With r2SCAN-D4//ωB97X-D3(BJ), we obtain for the F⁻ + SiBr2I⁺ ion-pair channel of gas-phase SiFBr2I under electron impact (remark: not checked against measurements) a thermochemical reaction threshold ΔE(0 K) of 10.41 eV.
Calculations on dissociative electron capture by gaseous IrHCl3 to give IrCl3⁻ and atomic hydrogen with ωB97M-V//ωB97X-D3(BJ) (remark: not checked against measurements; a ground state's spin is unsure) yield a thermochemical reaction threshold ΔE(0 K) of -0.95 eV.
With ωB97M-V//ωB97X-D3(BJ), we obtain for the gas-phase ion-pair formation e⁻ + WPhCl5 → WPhCl4⁺ + Cl⁻ + e⁻ (remark: not checked against measurements) a thermochemical reaction threshold ΔE(0 K) of 6.10 eV.
Calculations on the gas-phase dissociative ionization e⁻ + Ta(NEtMe) → Ta + NEtMe⁺ (rearranged) + 2 e⁻ with r2SCAN-D4//ωB97X-D3(BJ) (remark: not checked against measurements; an atom's spin-orbit lowering may be too small) yield a thermochemical reaction threshold ΔE(0 K) of 9.03 eV.